{"compound": "hydroxylated rutile SnO2(110) carrying 4.7 terminal OH per nm² and 4.7 bridging OH per nm²", "system": "reaction O-H* + Ru(EtCp)2 → O-Ru(EtCp)* + EtCpH (Ru(EtCp)2 = bis(ethylcyclopentadienyl)ruthenium) at a full inhibitor layer of (dimethylamino)trimethylsilane (bound by SiMe3(NMe2) + H* → SiC3H9* + C2H7N; 2.3 per nm²), 1.29 nm² supercell", "method": "rev-vdW-DF2//r2SCAN+rVV10", "remark": "not checked against measurements; from a constrained structure, not a true saddle; its electronic state is in doubt; sensitive to the slab's thickness", "transition-state energy (relative to the separated reactants) [eV]": 5.36, "activation barrier (from the adsorbed state) [eV]": 5.83, "shift of the transition-state energy by the inhibitor (inhibited less uninhibited surface, each at its best site) [eV]": 4.11}
{"compound": "hexagonal-phase La2O3(0001) hydroxylated to 10.0 OH groups/nm²", "system": "reaction O-H* + HfCp(NMe2)3 → O-Hf(C5H5)(NMe2)2* + HNMe2 (HfCp(NMe2)3 = (cyclopentadienyl)tris(dimethylamido)hafnium), 1.20 nm² supercell", "method": "ωB97M-V//r2SCAN+rVV10", "remark": "r2SCAN+rVV10 missed its lab check on barriers; the slab has a lower form; the surface has many forms, and lower ones may exist", "transition-state energy (relative to the separated reactants) [eV]": -1.06}
{"compound": "amorphous HfO2 surface with an OH density of 6.7 nm⁻²", "system": "reaction O-H* + HfCl4 → O-HfCl3* + HCl at a full inhibitor layer of phenylphosphonic acid (bound by PhPO3H2 + OH* → PC6H5O3* + H* + H2O; 3.3 per nm²), 1.19 nm² supercell", "method": "r2SCAN+rVV10", "remark": "not checked against measurements; an unconfirmed saddle; one patch of a glass that a learned potential made", "transition-state energy (relative to the separated reactants) [eV]": -0.02, "activation barrier (from the adsorbed state) [eV]": 1.06, "shift of the transition-state energy by the inhibitor (inhibited less uninhibited surface, each at its best site) [eV]": 1.62}
{"compound": "clean copper (110) surface", "system": "reaction Ru(tmm)(CO)3 → Ru(tmm)(CO)2* + CO* (Ru(tmm)(CO)3 = tricarbonyl(trimethylenemethane)ruthenium), 1.08 nm² supercell", "method": "r2SCAN+rVV10", "remark": "this method missed its lab check on barriers; a higher saddle may lie on the way", "transition-state energy (relative to the separated reactants) [eV]": -2.05}
{"compound": "W(110), with half a layer of O in threefold hollows (2×1)", "system": "reaction Ru(tmm)(CO)3 → Ru(tmm)(CO)2* + CO* (Ru(tmm)(CO)3 = tricarbonyl(trimethylenemethane)ruthenium) at a full inhibitor layer of (dimethylamino)trimethylsilane (bound by SiMe3(NMe2) → SiC3H9* + C2H6N*; 1.2 per nm²), less one molecule per cell,, 1.70 nm² cell", "method": "rev-vdW-DF2//r2SCAN+rVV10", "remark": "not checked against measurements; from a constrained structure, not a true saddle; other bonds change too; the top may be a constrained point on the way into the layer", "transition-state energy (relative to the separated reactants) [eV]": -0.14, "shift of the transition-state energy by the inhibitor (inhibited less uninhibited surface, each at its best site) [eV]": 0.43}
{"compound": "native-oxide model for ruthenium consisting of a disordered RuO2 layer on Ru(0001) with 3.8 OH per square nanometre", "system": "reaction Ru(EtCp)2 → C14H17Ru* + H* (by C-H scission, on the surface's metal atoms; Ru(EtCp)2 = bis(ethylcyclopentadienyl)ruthenium) at a full inhibitor layer of aniline (bound by aniline + OH* → C6H6N* + H2O; 3.8 per nm²), 1.57 nm² supercell", "method": "rev-vdW-DF2//r2SCAN+rVV10", "remark": "not checked against measurements; from a constrained structure, not a true saddle; its electronic state is in doubt; one patch of a glass that a learned potential made; other bonds change too", "transition-state energy (relative to the separated reactants) [eV]": 1.21}
{"compound": "amorphous Al2O3 with 7.2 OH per nm²", "system": "reaction [C6H5N]H* + MoO2(acac)2 → [C6H5N]MoO2(acac)* + Hacac (MoO2(acac)2 = bis(acetylacetonato)dioxomolybdenum) at a full inhibitor layer of aniline (bound by aniline + OH* → C6H6N* + H2O; 4.5 per nm²), 1.11 nm² cell", "method": "rev-vdW-DF2//r2SCAN+rVV10", "remark": "not checked against measurements; from a constrained structure, not a true saddle; one patch of a glass that a learned potential made; the slab has a lower form", "transition-state energy (relative to the separated reactants) [eV]": 4.10}
{"compound": "clean ruthenium (0001) surface", "system": "reaction HfCp(NMe2)3 → Hf(C5H5)(NMe2)2* + NMe2* (HfCp(NMe2)3 = (cyclopentadienyl)tris(dimethylamido)hafnium) at a full inhibitor layer of butyltrihydroxysilane (bound by Si(nBu)(OH)3 → SiC4H11O3* + ½ H2; 5.1 per nm²), less one molecule per cell,, 1.57 nm² supercell", "method": "optB88-vdW//r2SCAN+rVV10", "remark": "not checked against measurements; from a constrained structure, not a true saddle; the reference layer relaxed to a lower form", "transition-state energy (relative to the separated reactants) [eV]": 4.52, "activation barrier (from the adsorbed state) [eV]": 5.46, "shift of the transition-state energy by the inhibitor (inhibited less uninhibited surface, each at its best site) [eV]": 6.22}
{"compound": "bare Co(0001)", "system": "reaction [C4H10O3P]* + HfCl4 → Cl* + [C4H10O3P]HfCl3* at a full inhibitor layer of butylphosphonic acid (bound by BuPO3H2 → PC4H10O3* + ½ H2; 5.4 per nm²), less one molecule per cell,, 1.47 nm² cell", "method": "optB88-vdW//r2SCAN+rVV10", "remark": "not checked against measurements; the top may be a constrained point on the way into the layer", "transition-state energy (relative to the separated reactants) [eV]": 0.05}
{"compound": "amorphous SiO2 surface with an OH density of 4.1 nm⁻²", "system": "reaction O-H* + Ru(EtCp)2 → O-Ru(EtCp)* + EtCpH (Ru(EtCp)2 = bis(ethylcyclopentadienyl)ruthenium) at a full inhibitor layer of phenol (bound by phenol + OH* → C6H5O* + H2O; 4.1 per nm²), less one molecule per cell,, 1.45 nm² supercell", "method": "HSE06-D3(BJ)//r2SCAN+rVV10", "remark": "not checked against measurements; from a constrained structure, not a true saddle; one patch of a glass that a learned potential made; the slab has a lower form", "transition-state energy (relative to the separated reactants) [eV]": 5.50, "activation barrier (from the adsorbed state) [eV]": 6.43}
{"compound": "clean molybdenum (110) surface", "system": "reaction Ta(NtBu)(NMe2)3 → C10H26N4Ta* + H* (by C-H scission; Ta(NtBu)(NMe2)3 = (tert-butylimido)tris(dimethylamido)tantalum) at a full inhibitor layer of (dimethylamino)trimethylsilane (bound by SiMe3(NMe2) → SiC5H14N* + ½ H2; 2.0 per nm²), 1.54 nm² supercell", "method": "r2SCAN+rVV10", "remark": "not checked against measurements", "transition-state energy (relative to the separated reactants) [eV]": 0.59, "activation barrier (from the adsorbed state) [eV]": 1.26, "shift of the transition-state energy by the inhibitor (inhibited less uninhibited surface, each at its best site) [eV]": 4.09}
{"compound": "a-Si3N4 with 4.3 NH2/nm² and 4.3 NH/nm²", "system": "reaction [C6H5O]* + Ru(EtCp)2 → EtCp* + [C6H5O]Ru(EtCp) (Ru(EtCp)2 = bis(ethylcyclopentadienyl)ruthenium) at a full inhibitor layer of phenol (bound by phenol → C6H5O* + H*; 1.7 per nm²), less one molecule per cell,, 1.16 nm² supercell", "method": "r2SCAN+rVV10", "remark": "not checked against measurements; from a constrained structure, not a true saddle; its edge-sharing tetrahedra may be unusually reactive; one patch of a glass that a learned potential made; the slab has a lower form", "transition-state energy (relative to the separated reactants) [eV]": 4.34, "activation barrier (from the adsorbed state) [eV]": 5.54}
{"compound": "clean TiN(100) surface", "system": "reaction GaMe3 → GaMe2* + Me* (GaMe3 = trimethylgallium) at a full inhibitor layer of butanethiol (bound by BuSH → C4H9S* + ½ H2; 5.6 per nm²), 1.78 nm² supercell", "method": "r2SCAN+rVV10", "remark": "not checked against measurements; from a constrained structure, not a true saddle; the inhibitors move aside, over an unknown barrier; the reference layer relaxed to a lower form", "transition-state energy (relative to the separated reactants) [eV]": 2.99, "shift of the transition-state energy by the inhibitor (inhibited less uninhibited surface, each at its best site) [eV]": 3.18}
{"compound": "wurtzite CoO(0001) with 5.7 bridging OH per nm² (a model of cobalt's native oxide)", "system": "reaction [C4H9S]* + Ru(tmm)(CO)3 → [C4H9S]Ru(tmm)(CO)2* + CO (Ru(tmm)(CO)3 = tricarbonyl(trimethylenemethane)ruthenium) at a full inhibitor layer of butanethiol (bound by BuSH + OH* → C4H9S* + H2O; 5.7 per nm²), less one molecule per cell,, 1.40 nm² cell", "method": "rev-vdW-DF2//r2SCAN+rVV10", "remark": "not checked against measurements; from a constrained structure, not a true saddle; this method nearly closes the oxide's gap", "transition-state energy (relative to the separated reactants) [eV]": 4.09, "activation barrier (from the adsorbed state) [eV]": 4.50}
{"compound": "Si0.5Ge0.5(100) whose mixed Si-Ge dimers bear OH on Si and H on Ge, on alternating sides of the row", "system": "reaction Ge-H* + MoCl5 → Ge-MoCl4* + HCl at a full inhibitor layer of (dimethylamino)trimethylsilane (bound by SiMe3(NMe2) + H* → SiC3H9* + C2H7N; 3.3 per nm²), 1.22 nm² supercell", "method": "HSE06-D3(BJ)//r2SCAN+rVV10", "remark": "not checked against measurements; an electron may have moved between the precursor and the surface; from a constrained structure, not a true saddle; one random arrangement of the alloy", "transition-state energy (relative to the separated reactants) [eV]": 3.04, "shift of the transition-state energy by the inhibitor (inhibited less uninhibited surface, each at its best site) [eV]": 4.04}
{"compound": "bare Pt(111)", "system": "reaction Ru(tmm)(CO)3 → Ru(tmm)(CO)2* + CO* (Ru(tmm)(CO)3 = tricarbonyl(trimethylenemethane)ruthenium) at a full inhibitor layer of butylphosphonic acid (bound by BuPO3H2 → PC4H10O3* + ½ H2; 4.8 per nm²), less one molecule per cell,, 1.67 nm² cell", "method": "optB88-vdW//r2SCAN+rVV10", "remark": "not checked against measurements; the reference layer relaxed to a lower form; the top may be a constrained point on the way into the layer", "transition-state energy (relative to the separated reactants) [eV]": 1.38, "shift of the transition-state energy by the inhibitor (inhibited less uninhibited surface, each at its best site) [eV]": 4.41}
{"compound": "hydroxylated monoclinic ZrO2(-111), with 4.5 bridging OH per nm², carrying the product of O-H* + Ru(EtCp)(dmpd) → O-Ru(EtCp)* + Hdmpd", "system": "reaction Ru(EtCp)* + H2 → RuH(EtCp)* + H* (with that H on an atom that held the fragment), 1.33 nm² supercell", "method": "optB88-vdW//r2SCAN+rVV10", "remark": "not checked against measurements; a barrierless path may exist; the reference surface relaxed to a lower form; the surface rearranged as it relaxed", "transition-state energy (relative to the separated reactants) [eV]": 0.40, "largest barrier from a minimum on the path itself [eV]": 0.66}